We ran DFT (r2SCAN) on Hf2Ti2Cu3 (P6/mmm) and found that its ΔEf is -0.10 eV per atom.
When CsNaGeF6 (P63mc) is calculated with r²SCANh, the ΔEf is -2.96 eV per atom.
When Ba2SrSnN (Cmcm) is calculated with r²SCAN+rVV10, the ΔEf is -0.78 eV per atom.
We ran DFT (r2SCAN) on SrAg2Sn2 (I4/mmm) and found that its ΔEf is -0.38 eV per atom.